Calculated properties

ZrDy₁₆CaSe₉S₁₈ in P1 by r²SCAN (remark: 4f levels left out) => calculated band gap 0.51 eV